| crystal | symmetry | system | theory | remark | result | observed |
|---|---|---|---|---|---|---|
| Cr3Si-type V3Pt | - | - | r2SCAN | - | current spin polarization P (majority minus minority) 0.00 %; smallest principal plasma frequency 2.63 eV; maximum directional plasma frequency ωp,max 2.63 eV; ρλ 14.4 10⁻¹⁶ Ω m²; minimum ρλ over the transport axes 14.4 10⁻¹⁶ Ω m²; ρλ along the worst axis 14.4 10⁻¹⁶ Ω m² | - |
| Zn2PI | I-42d | temperature: 300 | PBEsol | - | maximum directional κ_lat at T = 300 K from the phonon BTE with PBEsol force constants 1.81 W/mK; average lattice thermal conductivity of the isotopically pure crystal at 300 K (BTE, PBEsol) 1.71 W/mK; PBEsol-BTE ratio of four-phonon to total scattering for heat-transporting modes at T = 300 K 21.7 %; thermal-conductivity-weighted median phonon mean free path Λ50 at 300 K (Boltzmann transport, PBEsol) 18.1 nm; a-axis lattice thermal conductivity at 300 K (BTE, PBEsol) 1.63 W/mK; lattice thermal conductivity along the b axis at 300 K from the Boltzmann transport equation with PBEsol 1.63 W/mK | - |
| CaBe2P2 | P-3m1 | - | r²SCAN+rVV10 | - | heat of formation -0.87 eV per atom | - |
| IrSbS | Pca21 | (010)-oriented surface | r²SCAN+rVV10 | - | specific surface energy 1.14 J/m² | - |
| ScAsTe | P4/nmm | - | r²SCAN+rVV10 | - | K0 76 GPa | - |
| Sc3Cu | Pnma | (120)-oriented surface | r2SCAN | - | specific surface energy 1.50 J/m² | - |
| CsCuMgS2 | Cmme | - | ensemble Monte Carlo (on r²SCAN's valleys corrected by HSE06) | with imaginary phonons left out | average electron velocity over the first 50 nm at 100 kV/cm 0.497 10⁷ cm/s; electron drift velocity under an applied field of 100 kV/cm 0.52 10⁷ cm/s | - |
| chalcopyrite ZnGeP2 | - | temperature: 300 | Boltzmann equation in PBEsol | - | directionally averaged lattice thermal conductivity κl at 300 K from the phonon BTE with PBEsol force constants 40.57 W/mK; lowest directional κL at 300 K from the PBEsol phonon Boltzmann transport equation 40.57 W/mK; max/min anisotropy ratio of κ_lat at 300 K from Boltzmann transport calculations using the PBEsol functional 1.00; average fractional linewidth Γ/ω at T = 300 K from the phonon BTE with PBEsol force constants 0.59 %; ratio of off-diagonal to total phonon thermal conductivity at 300 K in a PBEsol BTE calculation 0.55 % | thermal conductivity 0.35 W/(cm K) (chalcopyrite, single crystal) |
| HfPd6Sn | P4/mmm | - | r2SCAN | - | magnetic moment per atom 0.00 Bohr magnetons per atom | - |
| AgPSe | Pnma | - | r²SCAN+rVV10 | - | ρ_calc 5.39 g/cm3; E_hull (compound itself excluded from the hull) 62 meV atom⁻¹; crystal binding energy relative to isolated atoms 3.20 eV per atom; total DOS at the Fermi energy 0.14 per eV per atom | - |
| Ag3FeV2O8 | C2/c | - | HSE06 | - | calculated minimum direct band gap 2.88 eV | - |
| Zr8Sn | I4/mmm | - | r2SCAN | - | magnetic moment per atom 0.00 Bohr magnetons per atom | - |
| Mg6Se5S | C2/m | - | HSE06 | - | cell volume per atom 19.9 Å³/atom | - |
| Zn4OSe3 | P-43m | - | r2SCAN | - | calculated band gap 0.78 eV | - |
| CuFeO3 | R-3 | - | r²SCAN+U | - | MFP above which phonons contribute half of κL at 300 K from the Boltzmann transport equation with r²SCAN+U 56.3 nm; 4-phonon to total scattering rate ratio τ_4ph⁻¹/τ_tot⁻¹ for heat-carrying modes (phonon BTE, r2SCAN+U, 300 K) 3.6 % | - |
| AgCuGa2O4 | P-6m2 | (21-30)-oriented surface | r2SCAN | - | specific surface energy 1.09 J/m² | - |